Calculated properties

YSc5N6 [C2/m], Hf_Y; a hydrogen-like model (on r2SCAN's band mass) (remark: a hydrogen-like estimate); donor ionization energy 0.00 eV; trap depth of the deepest defect level, relative to the nearest band edge 0.00 eV
Ge2Te3 [P-31m]; HSE06 hybrid DFT; computed band gap Eg 1.05 eV
luzonite-type InGa3P4 [P-43m]; HSE06 hybrid DFT; computed direct band gap 2.08 eV; computed electronic band gap Eg with SOC included 2.05 eV
CaMgSi2N4 [I-4]; r2SCAN meta-GGA; cell volume per atom 11.3 A^3/atom
LuIr7 [Fm-3m]; r2SCAN meta-GGA; transport spin polarization (negative if minority spins dominate) 0.00 %; min. plasma freq. over all directions 7.31 eV; maximum plasma frequency over all directions 7.31 eV; resistivity scaling figure of merit ρ0 × λ 6.8 10⁻¹⁶ Ω m²; resistivity–mean free path product along the most favorable axis 6.8 10⁻¹⁶ Ω m²; highest ρλ among the transport axes 6.8 10⁻¹⁶ Ω m²
PuPd7 [Fm-3m]; r2SCAN meta-GGA; cell volume per atom 16.1 A^3/atom
Hf2NiAl3 [R-3m]; r2SCAN meta-GGA; surface energy γ of the lowest-energy face in its most stable termination 1.60 J m-2; work function ϕ of the energetically favoured termination of the easiest-to-form crystal face 4.33 eV
Sc3TcGa2 [Cmmm]; r2SCAN meta-GGA; total magnetic moment per atom 0.00 μ_B/atom
Ruddlesden-Popper Sr3Mn2O7, V_O^0; r2SCAN meta-GGA; vacancy-induced Δμ_tot 0.00 μ_B
PrRhIn [P-62m]; r2SCAN meta-GGA; elastic shear modulus 32 GPa; Young modulus 86 GPa
Cd4BeSe5 [I-4]; DFT-LDA; mass per unit volume 5.79 g cm⁻³; formation energy with respect to competing phases 13 meV atom⁻¹
thiospinel CuIr2S4 [Fd-3m]; r2SCAN meta-GGA; incompressibility 125 GPa